{"compound": "BaAlSi", "space_group": "P-6m2, No. 187", "method": "r2SCAN", "remark": "metallic, and in good metals electrons carry most of the heat", "bulk over shear modulus": 1.28, "longitudinal sound speed [km/s]": 5.28, "transverse sound speed [km/s]": 3.26, "mean sound speed [km/s]": 3.60, "Debye temperature [K]": 353, "minimum lattice thermal conductivity [W/(m K)]": 0.71}
{"compound": "Fe2AlSi", "space_group": "Pm-3m", "method": "r2SCAN", "remark": "metallic, and in good metals electrons carry most of the heat", "bulk over shear modulus": 1.67, "longitudinal sound speed [km/s]": 8.09, "transverse sound speed [km/s]": 4.67, "mean sound speed [km/s]": 5.18, "Debye temperature [K]": 699, "minimum lattice thermal conductivity [W/(m K)]": 2.0}
{"compound": "La2Cu4GaGe3", "space_group": "P-4m2, No. 115", "method": "r2SCAN", "remark": "metallic, and in good metals electrons carry most of the heat", "bulk over shear modulus": 1.85, "longitudinal sound speed [km/s]": 4.80, "transverse sound speed [km/s]": 2.69, "mean sound speed [km/s]": 2.99, "Debye temperature [K]": 340, "minimum lattice thermal conductivity [W/(m K)]": 0.82}
{"compound": "Ca2NiSn2", "space_group": "Pmmn, No. 59", "method": "r2SCAN", "remark": "metallic, and in good metals electrons carry most of the heat", "bulk over shear modulus": 1.89, "longitudinal sound speed [km/s]": 4.35, "transverse sound speed [km/s]": 2.42, "mean sound speed [km/s]": 2.70, "Debye temperature [K]": 276, "minimum lattice thermal conductivity [W/(m K)]": 0.60}
{"compound": "InCrF4", "space_group": "C2/c, No. 15", "method": "r2SCAN+U", "bulk over shear modulus": 1.62, "longitudinal sound speed [km/s]": 3.89, "transverse sound speed [km/s]": 2.26, "mean sound speed [km/s]": 2.51, "Debye temperature [K]": 308, "minimum lattice thermal conductivity [W/(m K)]": 0.79}
{"compound": "CuMnIrS4", "space_group": "Imma, No. 74", "method": "r2SCAN", "remark": "metallic, and in good metals electrons carry most of the heat", "bulk over shear modulus": 2.27, "longitudinal sound speed [km/s]": 5.16, "transverse sound speed [km/s]": 2.72, "mean sound speed [km/s]": 3.04, "Debye temperature [K]": 352, "minimum lattice thermal conductivity [W/(m K)]": 0.89}
{"compound": "ZrTiZnN", "space_group": "Cmcm, No. 63", "method": "r2SCAN", "remark": "metallic, and in good metals electrons carry most of the heat", "bulk over shear modulus": 1.52, "longitudinal sound speed [km/s]": 6.84, "transverse sound speed [km/s]": 4.05, "mean sound speed [km/s]": 4.48, "Debye temperature [K]": 554, "minimum lattice thermal conductivity [W/(m K)]": 1.4}
{"compound": "Au2AsTe", "space_group": "Cm, No. 8", "method": "r2SCAN+rVV10", "remark": "metallic, and in good metals electrons carry most of the heat", "bulk over shear modulus": 2.79, "longitudinal sound speed [km/s]": 2.51, "transverse sound speed [km/s]": 1.24, "mean sound speed [km/s]": 1.39, "Debye temperature [K]": 144, "minimum lattice thermal conductivity [W/(m K)]": 0.34}
{"compound": "Ba3PdPt", "space_group": "C2/m, No. 12", "method": "r2SCAN", "remark": "metallic, and in good metals electrons carry most of the heat", "bulk over shear modulus": 2.20, "longitudinal sound speed [km/s]": 2.38, "transverse sound speed [km/s]": 1.26, "mean sound speed [km/s]": 1.41, "Debye temperature [K]": 124, "minimum lattice thermal conductivity [W/(m K)]": 0.24}
{"compound": "Mn3Ga2Al", "space_group": "Cmmm, No. 65", "method": "r2SCAN", "remark": "metallic, and in good metals electrons carry most of the heat", "bulk over shear modulus": 1.41, "longitudinal sound speed [km/s]": 5.47, "transverse sound speed [km/s]": 3.31, "mean sound speed [km/s]": 3.65, "Debye temperature [K]": 451, "minimum lattice thermal conductivity [W/(m K)]": 1.2}
{"compound": "Ba2LaAl2As4", "space_group": "C2/m, No. 12", "method": "r2SCAN+rVV10", "remark": "metallic, and in good metals electrons carry most of the heat", "bulk over shear modulus": 1.94, "longitudinal sound speed [km/s]": 3.97, "transverse sound speed [km/s]": 2.19, "mean sound speed [km/s]": 2.44, "Debye temperature [K]": 241, "minimum lattice thermal conductivity [W/(m K)]": 0.51}
{"compound": "ZnIn4Ga5", "space_group": "C2", "method": "r2SCAN", "remark": "metallic, and in good metals electrons carry most of the heat", "bulk over shear modulus": 4.57, "longitudinal sound speed [km/s]": 3.09, "transverse sound speed [km/s]": 1.27, "mean sound speed [km/s]": 1.44, "Debye temperature [K]": 155, "minimum lattice thermal conductivity [W/(m K)]": 0.41}